First-principles data

When the As-Be pair (As_N–Be_Ga) in GaN (charge 0, spin 1/2, about Cs symmetry, nucleus: Be with 3 N at 1.73 Å and 1 As at 2.28 Å, part of the defect, 2.28 Å from the atom with the most spin) is calculated with HSE, the ⁹Be hyperfine eigenvalue with the smallest magnitude is -0.01 MHz, the middle in absolute value of the three ⁹Be principal hyperfine couplings is 4.69 MHz and the ⁹Be hyperfine tensor principal value of greatest absolute size is 4.72 MHz.
We ran r²SCAN+rVV10 on the reaction O-H* + Si(OMe)4 → O-Si(OMe)3* + MeOH (first ligand exchange) on α-cristobalite SiO2(101) with a single-silanol surface concentration of 4.9 × 10¹⁴ cm⁻² (lateral cell size 1.63 nm²) (remark: not checked against measurements) and found that its initial-state adsorption energy ΔE_ads (negative if energetically favourable) is -1.12 eV, its overall reaction energy ΔE (isolated reactants → isolated products) is -0.70 eV, its E(separated products) − E(separated reactants) at the best site found is -0.87 eV, its reaction energy from isolated reactants to adsorbed products (before desorption) is -0.96 eV and its E_des of the gas-phase product is 0.26 eV.
When the band of the bend of OH bonded to two Al (the 2nd highest in wavenumber of 4 such; 2 modes per cell) at the reacting site before the step Ru(chd)(CO)3 → Ru(chd)(CO)2* + CO (chd = 1,3-cyclohexadiene) on hydroxylated α-Al2O3(0001), with 15.3 bridging OH per nm² (1.4 nm² cell) is calculated with rev-vdW-DF2 (remark: such values missed their lab check in r2SCAN+rVV10), the intensity-weighted mean harmonic frequency is 902 1/cm.
We ran r²SCAN with a full core hole on an O atom (neighbours Ga at 1.85 Å (which has 5 O), In at 2.16 Å (6 O), In at 2.23 Å (6 O)) in a-InGaZnO (In:Ga:Zn = 3:2:1) (melt-quench model no. 3, without defects, 1 eV smearing, energy calibration from the experimental ZnO peak position) (remark: not checked against measurements; a learned potential made the glass) and found that its O K-edge XANES peak height (absolute cross section, peak 1 of 5) is 0.75 Mb, its O K-edge absorption cross section at the 2nd of 5 peaks is 0.88 Mb, its O K-edge XANES peak cross-section (peak 3 of 5) is 0.83 Mb, its O K-edge absorption cross section at the 4th of 5 peaks is 0.61 Mb and its O K-edge absorption cross section at the 5th of 5 peaks is 0.39 Mb.
When an ordered alloy with Ca substituting for 1 of 16 Ru atoms in Ru (#194) (P-6m2 Ru15Ca simulation cell, zero net charge) is calculated with GGA-PBEsol, the mean lattice parameter ⟨a⟩ (host-cell basis) is 2.715 Å and the average lattice parameter c referred to the host unit cell is 4.316 Å.
We ran RPBE on a Si dangling bond backed by two C and one O near the interface of SiO2 on the (001) face of 3C-SiC (0.8 Å into the 3C-SiC from interface 1, total charge 0, reaction: Si• + HF → Si-F + H) (remark: one path at one site in one model; not checked against measurements) and found that its reaction energy from isolated reactants to isolated products is 1.14 eV.
When the dissociation step H2(a) → 2 H(a) over Mo(321) with an acac surface density of 2.4 nm⁻² (1.67 nm² cell, acac: acetylacetonate) is calculated with RPBE//rev-vdW-DF2 (remark: the clean surface's cell may differ in width), the TS energy shift, covered minus clean surface, gas-referenced is 0.19 eV.
We ran r²SCAN+rVV10 on the removal of one surface atom as CH4(g) on 4H-SiC(000-1), with one H on each top C atom, after adsorbing 4.1 H per nm² (0.98 nm² cell) (remark: not checked against measurements; a rebuilt layer, which a real surface needn't reach; an upper bound; on the hexagonally stacked one of this polytype's two terraces) and found that its ΔE_removal at the most favorable site found, with any ligands drawn from the surface is 2.23 eV.
When subsurface F_i at the Si-terminated hexagonal MoSi2(10-11) surface (F adlayer at 9.8 at./nm² (7 at./cell), most weakly held atom buried at its energetically preferred site no more than 2.15 Å down, rest of the layer still on the surface) is calculated with rev-vdW-DF2 (remark: a whole plane shifted sideways, so it may depend on the slab's size), the smallest of the three fluorine vibration frequencies in the rigid-lattice approximation is 248 1/cm, the wavenumber ν̃ of the second highest of three localised fluorine vibrations in a static lattice is 328 1/cm and the F vibrational frequency (highest of three modes, frozen lattice) is 399 1/cm.
When an O atom (bonded to 3 In; 2.77 Å from the defect) at an O vacancy with one H 2.6 Å away (charge -1; as H on metal; the missing O was bonded to 3 In and 1 Zn; the metals nearest to the vacant site are Ga at 1.7 Å, In at 1.7 Å, In at 2.5 Å, In at 2.9 Å and Zn at 3.2 Å) in amorphous In-Ga-Zn oxide (In:Ga:Zn = 4:1:1) is calculated with LAK on r²SCAN geometries (remark: such values missed their lab check; a learned potential made the glass; metals trap two of the electrons, and in HSE06 such forms are almost never as stable as charge +1; the sign means little, as η is near 1), the ¹⁷O quadrupole coupling C_Q (eQV_zz/h) is -3.01 MHz.
We ran r²SCAN on a Ga atom (bonded to 5 O; 3.79 Å from the defect) at interstitial H (charge -1; as H on metal; nearest metals Zn at 1.6 Å, Zn at 1.8 Å, Zn at 2.9 Å, In at 3.3 Å and Ga at 3.5 Å) in a-InGaZnO (In:Ga:Zn = 1:2:1) (remark: such values missed their lab check; a learned potential made the glass; usually not the lowest form at this charge; includes a lasting rearrangement of the glass) and found that its C_Q(⁷¹Ga) is 33.6 MHz and its electric field gradient asymmetry parameter is 0.25.
When the aqueous cleavage of the Si-Si bond of SiH2-SiH2 in the ring SiH2(SiH2)5 (a cluster model of amorphous silicon) by HF (3 extra explicit H2O, [etchant] = 1 M, associative pathway) is calculated with ωB97M-V/C-PCM//B3LYP-D4 (remark: this method missed its lab check), the ΔG‡ at 25 °C (maximum rise in G from the reactants or any prior minimum) is 110.5 kJ mol⁻¹ and the log10 of the pseudo-first-order Eyring rate constant per bond in s⁻¹ at 25 °C and 1 mol/L etchant is -6.6.
We ran r²SCAN on an O atom (bonded to 5 Zn; to 4 Zn without the defect; 2.49 Å from the defect) at interstitial H (charge -1; as H on metal; nearest metals Zn at 1.6 Å, Zn at 1.7 Å, Zn at 2.0 Å, Zn at 2.7 Å and Zn at 3.4 Å) in amorphous Ga-Zn oxide (Ga:Zn = 1:2) (remark: not checked against measurements; a learned potential made the glass; usually not the lowest form at this charge; without the cell's charged background, about 0.2 eV higher per unit of positive charge; with the core hole its sign may differ) and found that its ΔE_B(O 1s, initial state) with respect to the pristine-film O average is -0.60 eV and its initial-state O 1s core-level binding energy shift relative to the same atom in the defect-free structure is -0.60 eV.
When an F atom (in F5Ta; bonded to Ta, and to Si of the surface) of reacted TaF5 (turned into ClF5Ta (with Cl from the slab, on Si)) on Si(100)-(2×1), with one Cl on each dimer atom (coverage 0.85 per nm²) is calculated with r²SCAN on r²SCAN+rVV10 geometries (remark: other products may be lower), the ground-state QTAIM charge of F is -0.87 e, the Bader charge of F with the core hole (hole charge included) is -0.10 e and the extra electrons in the adsorbate's Bader volumes with the core hole relative to the ground state (overestimate of charge transfer) is 0.21.
When one impact of a neutral 50 eV Kr atom on clean m-HfO2(-111) (0 K slab, normal-incidence trajectory whose line lies 0.80 Å from O 1.2 Å under the top and 1.59 Å from Hf 1.2 Å under the top) is calculated with PBEsol on r²SCAN geometries (remark: not checked against measurements; one trajectory, not a mean), the net impact-induced energy change after slab relaxation, counting departed species at rest and taking the unimpacted slab plus free projectile as zero is 5.65 eV.
We ran HSE on a Si dangling bond (backed by one Ge, one O and one Si) near the interface of SiO2 on Si0.5Ge0.5(001) strained to Si (0.7 Å into the Si0.5Ge0.5 from interface 2, total charge 0, reaction: Si-H + H′2 → Si-H′ + HH′) (remark: one path at one site in one model; the reactants have a lower arrangement; the products have a lower arrangement; this method missed its lab check) and found that its E_FS − E_IS is 0.11 eV.
We ran HSE06 on r²SCAN geometries on an H atom (neighbours Ga at 1.52 Å (which has 3 O), Zn at 1.94 Å (4 O); nearest O at 2.05 and 2.73 Å) at an O vacancy with one H 3.1 Å away (charge -1; as H on metal; the missing O was bonded to 1 In, 2 Ga and 1 Zn; the metals nearest to the vacant site are Zn at 1.6 Å, In at 2.0 Å, Ga at 2.3 Å, In at 3.2 Å and Ga at 3.4 Å) in a-InGaZnO4 at a low density of 5.24 g/cm³ (remark: such values missed their lab check, which had only other elements; a learned potential made the glass; it may ionize in a larger cell; metals trap two of the electrons, and in HSE06 such forms are almost never as stable as charge +1) and found that its NQCC C_Q for ²H is 0.085 MHz and its electric field gradient asymmetry parameter is 0.21.
We ran r²SCAN on an O atom (bonded to 3 Ga; 3.38 Å from the defect) at an O vacancy holding one H (charge -1; as H on metal; the missing O was bonded to 3 Ga; nearest metals Ga at 1.6 Å, Ga at 1.9 Å, Ga at 2.1 Å, Ga at 3.2 Å and Ga at 3.4 Å) in non-crystalline Ga2O3 (remark: not checked against measurements; a learned potential made the glass; metals trap two of the electrons; without the cell's charged background, about 0.2 eV higher per unit of positive charge; with the core hole its sign may differ) and found that its ΔE_B(O 1s, initial state) with respect to the pristine-film O average is -0.06 eV and its initial-state O 1s core-level binding energy shift relative to the same atom in the defect-free structure is 0.10 eV.
When a Ga atom (bonded to 5 O; to 4 O without the defect; 2.83 Å from the defect) at interstitial H (charge +1; as a hydroxyl; nearest metals Ga at 2.5 Å, Ga at 2.6 Å, In at 2.8 Å, Ga at 2.8 Å and Ga at 2.8 Å) in indium gallium oxide (amorphous, 1 In per 5 Ga) is calculated with LAK on r²SCAN geometries (remark: such values missed their lab check; a learned potential made the glass; includes a lasting rearrangement of the glass), the C_Q(⁷¹Ga) is -14.0 MHz.
When SiH2I2* → SiHI2* + H*, Co/Si-terminated CoSi(100), 3.2 Me-amd nm⁻² precoverage (1.56 nm² cell, Me-amd: N,N'-dimethylacetamidinate) is calculated with RPBE//rev-vdW-DF2 (remark: not checked against measurements; it may split as it lands; the layer rearranges into a lower form than its reference; the layer has a lower arrangement that the search missed), the surface reaction energy ΔE, each adsorbate in its own cell is 0.48 eV.
We ran HSE06 ΔSCF on r²SCAN+rVV10 geometries on a C atom (bonded to 2 H, N and C) of intact adsorbed BuNH2 on hydroxyl-covered monoclinic ZrO2(-111) with a bridging OH density of 4.5 × 10¹⁴ cm⁻² (θ = 0.75 nm⁻²) (remark: not checked against measurements; a bond of the surface opens) and found that its core-level C 1s binding-energy shift (relative to C bonded to 2 H, N and C in gaseous BuNH2) is -0.72 eV.
We ran rev-vdW-DF2//r²SCAN+rVV10 on the etch step SF6(g) → 2 F (each on 1 Ti) + SF4 (on 1 Ti), where the SF4 is held only through its F, with no bond from its S to the surface (SF6 breaking its S-F bond) on (100)-oriented TiC with a clean surface (A = 1.21 nm² per surface cell) (remark: not checked against measurements; a lower path may exist) and found that its energy barrier from the adsorbed state is 0.06 eV, its saddle-point energy relative to the separated reactants is -0.16 eV, its transition-state energy relative to the final state, E_TS − E_FS is 2.87 eV and its overall energy barrier (largest energy rise from any state to any later state) is 0.06 eV.
We ran HISS on a Fe-on-Ti substitution (Fe_Ti) in anatase (TiO2) (N↑ − N↓ equivalent to 3 μB at q = +1 and 4 μB at q = 0) (remark: the same atoms are lower as another defect; the host also self-traps holes; from an extrapolated curve; such barriers missed their lab check, and real ones can be far lower) and found that its classical hole capture barrier at charge 0 from the configuration coordinate diagram is 0.00 eV.
When one Cl atom on a free-standing trigonal prismatic (1H) MoS2 monolayer with one top-plane S atom removed is calculated with r²SCAN+rVV10 (remark: barely checked against measurements), the binding energy at the most stable site (relative to the free atom, positive if bound) is 3.24 eV, the energy relative to ½ Cl2, at its deepest site is -1.95 eV and the lowest-energy-site energy relative to adsorption on the pristine layer is -2.41 eV.